[MACE-MPA-0+D3(BJ) (machine-learned potential)] Cu4In3AlO8 (space group C2/m), neutral Cu vacancy (2-fold site), 32-atom cell, from the pure elements: E_f = 0.76 eV
[HSE06] Zn3Al2Sn3N8 (space group #6), neutral vacant nitrogen site (site 3 of 8), pure-element reservoirs, 32-atom supercell (remark: doubtful: it includes the strain energy of another functional's geometry): E_f = 2.12 eV
[PBEsol] Pt4Ni3Cu9 (space group #38), neutral vacant platinum site (next to 10 Cu and 2 Ni), pure-element reservoirs, 32-atom supercell: E_f = 1.92 eV
[LDA] HfTiNbSi6 (space group Cm), neutral Si vacancy (next to 4 Hf, 1 Nb and 4 Si), 36-atom cell, from the pure elements (remark: doubtful: it includes the strain energy of another functional's geometry): E_f = 2.49 eV